DFT results

Compound; Symmetry; Case; Theory; Calculated band gap [eV]
AlBN₂; #156; (101̄0)-plane biaxial strain: -2.4%; mBJ; 5.76